Simulation summary

## wurtzite GaN with Y on 33.3% of the cation sites, (0001) film at +3% biaxial strain, one quasi-random Ga32Y16N48 cell, lowest unconstrained path found for polarization reversal in 48 formula units
HSE06 on r²SCAN+rVV10 geometries results
remark: not checked against measurements
activation barrier for ferroelectric switching: 44.1 meV per formula unit

## Σ43 (761)[-111] symmetric tilt grain boundary in bcc Ta
PBEsol results
remark: the same calculation in r2SCAN missed its lab check; may depend on the cell's size
GB energy: 1.019 J/m²

## Cu(111) with a single adatom, reaction Cu(CH3COO)2* → Cu(CH3COO)2(g) at the added Cu atom (originally bonded to 3 Cu), 1.37 nm² cell
RPBE//r²SCAN+rVV10 results
remark: not checked against measurements
E_des(etch product): 0.57 eV

## single O2 molecule on suspended graphene with a one-ring hexavacancy whose 6 edge carbons are substituted by oxygen, at the transition state for passing through
r²SCAN+rVV10 results
harmonic frequency of the adsorbate's highest mode (frozen substrate): 1650 cm-1
frozen-sheet ν̃_harm of the 2nd highest guest mode: 169 cm-1
guest harmonic frequency ω (mode 3 in descending order, sheet held stationary): 162 cm-1
4th highest harmonic wavenumber of the guest species (membrane atoms fixed): 109 cm-1
5th highest harmonic wavenumber of the guest species (membrane atoms fixed): 107 cm-1

## gas-phase reaction Si(CH3)3(N(C(CH3)(NCH3))(CH3)) → HMe-amd + Si(CH2)(CH3)2, HMe-amd: N,N'-dimethylacetamidine
transition-state theory on r²SCAN-D4//PBE0-D3(BJ) with Lindemann falloff results
remark: the same calculation in ωB97M-V missed its lab check on main-group rates; the saddle lies below the separated products
base-10 logarithm of the reaction rate constant in s⁻¹ at 300 °C in N2 at 100 Pa: -10.8

## Co (0001), bare, bis(ethylcyclopentadienyl)ruthenium adsorbed on a full inhibitor layer of acetylacetone (enol) (bound by Hacac → C5H7O2* + ½ H2; 2.7 per nm²), less one molecule per cell,, 1.47 nm² cell
r²SCAN+rVV10 results
shortest distance from the molecule's C to the surface's Co: 3.39 Å
precursor Ru height above the top non-hydrogen atom of the undisturbed layer: 2.2 Å
adsorbate net charge from Bader analysis: -0.03 e

## reaction CH3C(C)C(C)CHCHCC* + O* → CH2C(C)C(C)CHCHCC* + OH* on the Ru(0001) surface
rev-vdW-DF2 results
remark: not checked against measurements
reaction energy E_rxn, non-interacting separate adsorbates: 0.61 eV

## SiF(CH3)3(ads) on W(110)
optB88-vdW//rev-vdW-DF2 results
remark: the same calculation in rev-vdW-DF2 missed its lab check on binding energies
Gibbs adsorption energy within the harmonic approximation at 200 °C and 10 Pa: 0.54 eV
Gibbs adsorption energy within the harmonic approximation at 300 °C and 10 Pa: 0.78 eV
Gibbs adsorption energy within the harmonic approximation at 400 °C and 10 Pa: 1.01 eV